First-principles data

Crystal  Space group  Case  Functional  Remark  Electron trapping cross-section at 300 K, direct multiphonon mechanism, trap charge +2 before capture [cm²]
4H-SiC  P63mc  interstitial Ru, net spin 0 μB at charge +2 and 1 μB at charge +1  HISS + one-dimensional multiphonon theory with HSE06 coupling  from an extrapolated curve; other routes probably dominate; such values missed their lab check badly, and real capture can be far faster  1.1e-16